At the ωB97X-D3(BJ) level, gaseous ScCl2(NCO)⁻ (doublet, anion of: dichloro(isocyanato)scandium) shows a zero-point vibrational energy of 0.401 eV, an ω_min (harmonic) of 29 1/cm and a highest vibrational frequency in the harmonic approximation of 2304 1/cm.

At the ωB97X-D3(BJ) level, gaseous MoHF3 (name: trifluorohydridomolybdenum) shows a zero-point vibrational energy of 0.353 eV, an ω_min (harmonic) of 167 1/cm and a highest vibrational frequency in the harmonic approximation of 2068 1/cm.

According to ωB97X-D3(BJ), gaseous GeO(OH)⁺ (singlet, cation of: hydroxooxogermanium) has a zero-point vibrational energy of 0.427 eV.

At the ωB97X-D3(BJ) level, gaseous GeH3Ph (name: phenylgermane) shows a zero-point vibrational energy of 3.131 eV.

According to ωB97X-D3(BJ), gaseous V(SH)4⁻ (triplet, anion of: tetrakis(sulfanyl)vanadium) has a zero-point vibrational energy of 0.987 eV.

At the ωB97X-D3(BJ) level, gaseous B(OMe)⁺ (doublet, cation of: methoxoboron) shows a zero-point vibrational energy of 1.205 eV, an ω_min (harmonic) of 174 1/cm and a highest vibrational frequency in the harmonic approximation of 3248 1/cm.

At the ωB97X-D3(BJ) level, gaseous ZnMe(NCO) (name: (isocyanato)(methyl)zinc) shows a zero-point vibrational energy of 1.331 eV and a highest vibrational frequency in the harmonic approximation of 3151 1/cm.

According to ωB97X-D3(BJ), gaseous TiF4(AsH3)⁻ (doublet, anion of: (arsine)tetrafluorotitanium) has a zero-point vibrational energy of 0.852 eV.

According to ωB97X-D3(BJ), gaseous TaCl5(OH2) (name: aquapentachlorotantalum) has a zero-point vibrational energy of 0.879 eV.

According to ωB97X-D3(BJ), gaseous Ga(SH)⁺ (doublet, cation of: (sulfanyl)gallium) has a zero-point vibrational energy of 0.227 eV.

According to ωB97X-D3(BJ), gaseous In(SiH3)2⁺ (singlet, cation of: bis(silyl)indium) has a zero-point vibrational energy of 1.348 eV.

According to ωB97X-D3(BJ), gaseous Si(nBu)Cl2⁺ (singlet, cation of: butyldichlorosilicon) has a zero-point vibrational energy of 3.481 eV.

According to ωB97X-D3(BJ), gaseous Cu(OAc)⁻ (doublet, rearranged, anion of: (acetato)copper) has a zero-point vibrational energy of 1.370 eV, an ω_min (harmonic) of 73 1/cm and a highest vibrational frequency in the harmonic approximation of 3149 1/cm.

According to ωB97X-D3(BJ), gaseous Ir(thd)⁺ (doublet, cation of: (2,2,6,6-tetramethyl-3,5-heptanedionato)iridium) has a zero-point vibrational energy of 7.765 eV.

At the ωB97X-D3(BJ) level, gaseous GeMeF2⁺ (singlet, cation of: difluoro(methyl)germanium) shows a zero-point vibrational energy of 1.131 eV, an ω_min (harmonic) of 63 1/cm and a highest vibrational frequency in the harmonic approximation of 3197 1/cm.

According to ωB97X-D3(BJ), gaseous IrCl(CO)⁻ (doublet, anion of: carbonylchloroiridium) has a zero-point vibrational energy of 0.258 eV, an ω_min (harmonic) of 80 1/cm and a highest vibrational frequency in the harmonic approximation of 1991 1/cm.

According to ωB97X-D3(BJ), gaseous GaMe3(OMe2) (name: (dimethyl ether)trimethylgallium) has a zero-point vibrational energy of 5.170 eV.

At the ωB97X-D3(BJ) level, gaseous RuCl2(CO)3⁻ (doublet, anion of: tricarbonyldichlororuthenium) shows a zero-point vibrational energy of 0.729 eV.

According to ωB97X-D3(BJ), gaseous InMe(NH2)2⁻ (doublet, anion of: diamido(methyl)indium) has a zero-point vibrational energy of 2.259 eV.

At the ωB97X-D3(BJ) level, gaseous Nb(NMe2)4 (name: tetrakis(dimethylamido)niobium) shows a zero-point vibrational energy of 8.923 eV.

According to ωB97X-D3(BJ), gaseous NbO(NH2)2 (name: diamidooxoniobium) has a zero-point vibrational energy of 1.454 eV, an ω_min (harmonic) of 67 1/cm and a highest vibrational frequency in the harmonic approximation of 3655 1/cm.

At the ωB97X-D3(BJ) level, gaseous RhMe3⁻ (doublet, anion of: trimethylrhodium) shows a zero-point vibrational energy of 2.816 eV.

At the ωB97X-D3(BJ) level, gaseous ZnMe(SMe)⁻ (doublet, anion of: (methanethiolato)(methyl)zinc) (remark: the ion is at best metastable) shows a zero-point vibrational energy of 1.975 eV.

According to ωB97X-D3(BJ), gaseous HfMe(OMe)⁺ (doublet, cation of: methoxo(methyl)hafnium) has a zero-point vibrational energy of 2.069 eV.

At the ωB97X-D3(BJ) level, gaseous TiO(OH)⁺ (singlet, cation of: hydroxooxotitanium) shows a zero-point vibrational energy of 0.459 eV.

According to ωB97X-D3(BJ), gaseous HfI3⁺ (singlet, cation of: hafnium triiodide) has a zero-point vibrational energy of 0.055 eV.

At the ωB97X-D3(BJ) level, gaseous MoO(OEt)⁺ (triplet, cation of: ethoxooxomolybdenum) shows a zero-point vibrational energy of 2.004 eV.

At the ωB97X-D3(BJ) level, gaseous HfCl3(NHMe)⁺ (doublet, cation of: trichloro(methylamido)hafnium) shows a zero-point vibrational energy of 1.521 eV.

At the ωB97X-D3(BJ) level, gaseous BH(NHMe)2 (name: bis(methylamino)borane) shows a zero-point vibrational energy of 3.372 eV.

At the ωB97X-D3(BJ) level, gaseous SnMe2(OH)2⁺ (doublet, cation of: dihydroxodimethyltin) shows a zero-point vibrational energy of 2.700 eV.

According to ωB97X-D3(BJ), gaseous YH (name: yttrium monohydride) has a zero-point vibrational energy of 0.094 eV and a harmonic frequency of 1524 1/cm.

According to ωB97X-D3(BJ), gaseous Fe(CO)2 (name: dicarbonyliron) has a zero-point vibrational energy of 0.416 eV, an ω_min (harmonic) of 71 1/cm and a highest vibrational frequency in the harmonic approximation of 2192 1/cm.